[r²SCAN+rVV10] SrNa2Br4 (Imma, #74): mh* along a = 0.97 m_0, hole mass parallel to the c-axis = 9.7 m_0
[DFT (r2SCAN)] Ir12Mn3V (P4/mmm, #123): V local moment = 0.18 Bohr magnetons
[hybrid DFT (HSE06)] Ni3SnSe2S2 (C2): calculated E_gap = 0.21 eV
[DFT (r2SCAN)] Ti2Pd2Sn (Cmcm): Sn-site Vzz = -8.37 ×10²¹ V/m², EFG asymmetry parameter η at the Sn site = 0.69